DFT results

near-interface C_O with added H in a-SiO2/a-InGaZnO4 (model 2), 6.6 Å into the amorphous InGaZnO4 from interface 1 | HSE06 (remark: one site in one model; one charge is only metastable; the glass itself may hold the carrier; the passivant doesn't stay bonded at the defect; a nearby site is lower; a lower state of another sort isn't counted; includes a wider rearrangement of the stack; an unsure charge correction; its depth differs with its charge; this method missed its lab check) | transition level above valence band of amorphous InGaZnO4 (+7/+5) 3.23 eV